1. hexagonal CuCNO (P6₃mc): DFT (PBEsol) refractive index n (λ = 193 nm) 1.424, k at 193 nm 1.003, orientationally averaged refractive index in the long-wavelength limit 2.066
2. cubic intermetallic MgMnIrPt (F-43m): rMS-RPBEl (remark: not the ground state) mean atomic volume 14.6 Å3/atom
3. tetragonal Mn₂GeSe₄ (I-42m), under uniaxial strain of -0.8% in the [001] direction: MACE-MPA-0 (machine-learned potential) strain energy E_s 0.082 meV/atom, longitudinal stress in uniaxial tension (+) or compression (−) -0.121 GPa
4. orthorhombic potassium silver gold sulfide (K₂AgAuS₂) (Pmmn): DFT (PBEsol) mean atomic volume 24.3 Å3/atom
5. orthorhombic intermetallic La₃Pb₄ (Immm): MACE-MPA-0 (machine-learned potential) E_form -0.48 eV atom⁻¹; vs measured: La3Pb4 (phase not stated): formation enthalpy = -448.1 kJ/mol (direct isoperibol calorimetry)
6. triclinic C₁₀H₁₀FeN₄O₁₀ (P-1), pressurized to 4.5 GPa: r2SCAN meta-GGA effective mass of electrons 2.49 m0
7. monoclinic ordered In₀.₅Ga₀.₅P₀.₇₅As₀.₂₅ (Pm), under biaxial strain of +0.75% in the (001) plane: GFN1-xTB (tight binding) strain energy E_s 1.047 meV/atom, direction-averaged in-plane stress σ_ip (positive for tension) 0.911 GPa
8. antiperovskite Lu₃AlC: DFT-LDA DOS within ~0.2 eV of E_F 0.254 states/eV per atom
9. Cu2Sb-type manganese aluminum germanide (P4/nmm), under biaxial strain of -0.75% in the (001) plane: DFT (PBEsol) DOS within ~0.2 eV of E_F 0.554 states/eV per atom, degree of spin polarisation around E_F -40.39 %, maximum atom-resolved spin moment 1.828 Bohr magnetons, strain energy E_s 1.343 meV/atom, direction-averaged in-plane stress σ_ip (positive for tension) -2.077 GPa; vs measured: unstrained MnAlGe (Cu2Sb type, P4/nmm): ordered moment = 1.7 μB (for Mn, M(I) site)
10. tetragonal intermetallic Hf₈Zn (I4/mmm): r2SCAN meta-GGA DOS within ~0.2 eV of E_F 0.881 states/eV per atom
11. trigonal Al₃B₅N₅Sb₃ (P3m1): PET-MAD-S 1.6 (machine-learned potential) (remark: doubtful: it includes the strain energy of another functional's geometry) E_form 0.21 eV atom⁻¹
12. triclinic C₁₀H₁₄O₄Pt (P-1), under biaxial strain of -2.4% in the (001) plane, other dimensions fixed: HSE06+D3 (remark: doubtful) m_h* (harmonic average over directions) 1.945 m0
13. monoclinic VSSe (Cm), lattice parameters set to MoSSe values: PBEsol+DMFT largest lasting magnetic moment of any d shell in the paramagnetic regime 0.527 Bohr magnetons, largest instantaneous d-shell moment m_inst 1.845 Bohr magnetons, ratio of the quasiparticle effective mass to the band mass 1.527
14. Ti6CoCu (I4/mmm): HSE06 hybrid DFT mean atomic volume 15.2 Å3/atom
15. Cu2SiSe3 (Cm), Cm order with 50% unlike pairs: PET-OMAD-S (machine-learned potential) mean atomic volume 20.5 Å3/atom
16. monoclinic palladium platinum germanide (Pd₃Pt₃Ge₈) (P2/m), 100% unlike-species pairs, P2/m ordering: PET-OMat-S (machine-learned potential) E_form -0.35 eV atom⁻¹